Calculated properties

Formula & Space group & System & Functional & Remark & Result \\
\hline
tetragonal ordered Hf0.5Zr0.5O2 & P-4m2 & -1.6% uniaxial strain along [001] & SevenNet-l3i5 (machine-learned potential) & - & atomic volume 11.4 Å³/atom \\
hexagonal Al2NP & P-6m2 & - & PBE+D3(BJ) & doubtful: it relaxed to a cell whose proportions differ from the given one's by over 8% & direction-averaged hole mass mh (harmonic mean) 1.207 m₀ \\